DFT results

palmierite-type Ba3Nb2O8 (R-3m), Si substituting for O (2-fold site), 1 in 32 | DFT-PBEsol | substitutional energy: 7.97 eV
RbAg₃Se₂ (P3̄m1), Br(Se) center, 1 in 12 | r²SCAN+D4 (remark: doubtful: it includes the strain energy of another functional's geometry) | substitutional energy: 0.78 eV
Pd₃Ge (I4/mcm), Cu(Pd) center (13-fold site), 1 in 24 | r²SCAN+D3(BJ)-ATM (remark: doubtful: it includes the strain energy of another functional's geometry) | substitutional energy: 0.51 eV
As₂Se₅ (Fdd2), P(Se) center (next to 1 As and 1 Se), 1 in 20 | DFT (LDA) (remark: doubtful: it includes the strain energy of another functional's geometry) | substitutional energy: 0.93 eV
CaTiSb₂ (R3m), Lu(Ca) center, 1 in 7 | DFT-PBEsol | substitutional energy: 0.19 eV
Ba₂AgB₂O₆ (C2/m), C(B) center, 1 in 6 | r²SCAN+SOC (remark: doubtful: it includes the strain energy of another functional's geometry) | substitutional energy: 1.79 eV
Au₃Cu (Pm3̄m), Pd(Cu) center, 1 in 8 | DFT-HSE06 | substitutional energy: -0.15 eV
D019 WCo₃ (P6₃/mmc), Al(Co) center, 1 in 18 | BEEF-vdW (remark: doubtful: it includes the strain energy of another functional's geometry) | substitutional energy: -0.12 eV
Mn₂CoGa (F4̄3m), Cu(Co) center, 1 in 8 | r²SCAN+rVV10 | substitutional energy: 0.28 eV
CaNi4O8 (R-3m), Si substituting for O (site 1 of 2), 1 in 16 | DFT-PBEsol (remark: doubtful: a label or description may not fit the structure that was computed) | substitutional energy: -4.40 eV
Y₃AuZn₂ (P3̄m1), Cd(Au) center, 1 in 6 | PET-OMat-S (machine-learned potential) | substitutional energy: 1.22 eV
Hf₂Nb₂TiC₅ (R3m), W(Ti) center, 1 in 4 | PET-MAD-S 1.6 (machine-learned potential) | substitutional energy: 1.90 eV
GaPSe₄ (P4̄2c), S(Se) center, 1 in 32 | DFT (LDA) (remark: doubtful: it includes the strain energy of another functional's geometry) | substitutional energy: -0.35 eV
Ca3Pt6PdB2 (C2/m), Al substituting for Pt, 1 in 18 | DFT-HSE06 | substitutional energy: 0.56 eV
ZrNb2N3 (P-6m2), C substituting for N (site 1 of 3), 1 in 24 | DFT-HSE06 | substitutional energy: 1.36 eV
SrScSb (I4/mmm), Hf substituting for Sc, 1 in 10 | PET-OMat-S (machine-learned potential) | substitutional energy: 0.87 eV
Nb3B2 (P4/mbm), Au substituting for Nb (6-fold site), 1 in 18 | vdW-DF3-opt2 | substitutional energy: 3.78 eV
L21 HfAu₂In, Sn(In) center, 1 in 8 | DFT-PBEsol (remark: doubtful) | substitutional energy: 0.57 eV
LuCuO₂ (R3̄m), Zr(Lu) center, 1 in 7 | DFT-r2SCAN | substitutional energy: 1.97 eV
TiSe₂ (C2/m), Ta(Ti) center, 1 in 12 | r²SCAN+D3(BJ) | substitutional energy: 1.03 eV
Sc₃Zr (P6̄m2), Na(Zr) center, 1 in 9 | DFT-r2SCAN | substitutional energy: 1.45 eV
Sc₂GeTe (R3̄m), Sb(Te) center, 1 in 7 | DFT-HSE06 | substitutional energy: 1.20 eV
pyrochlore Y₂Ir₂O₇, F(O) center (next to 2 Ir), 1 in 28 | DFT-HSE06 (remark: doubtful: it includes the strain energy of another functional's geometry) | substitutional energy: -1.23 eV
Mg₂CdZn₂Te₅ (I4̄m2), Cu(Mg) center, 1 in 10 | DFT-r2SCAN | substitutional energy: 2.66 eV
AlSb, Na(Al) center, 1 in 16 | DFT-r2SCAN | substitutional energy: 1.85 eV
CaBi₂O₄ (C2/m), Mg(Bi) center, 1 in 8 | DFT-HSE06 (remark: doubtful: it includes the strain energy of another functional's geometry) | substitutional energy: -0.59 eV
Ga2AlN3 (P31m), In substituting for Ga (site 1 of 2), 1 in 12 | DFT-r2SCAN | substitutional energy: 1.63 eV
AuCu (R3̄m), Ni(Au) center, 1 in 16 | r²SCAN+rVV10 | substitutional energy: 0.15 eV
CdZnGeO₄ (Imma), In(Zn) center, 1 in 4 | DFT (LDA) (remark: doubtful: it includes the strain energy of another functional's geometry) | substitutional energy: 0.55 eV
AgMnTiS₄ (Imma), Pb(Ag) center, 1 in 4 | vdW-DF2 (remark: doubtful: it includes the strain energy of another functional's geometry) | substitutional energy: -0.07 eV
Mg2Hg4Se3Te3 (P1), Cd substituting for Hg (site 3 of 4), 1 in 12 | PET-OMat-S (machine-learned potential) | substitutional energy: -0.73 eV
RhInBi (F4̄3m), Cu(Rh) center, 1 in 8 | PET-OMat-S (machine-learned potential) | substitutional energy: 0.55 eV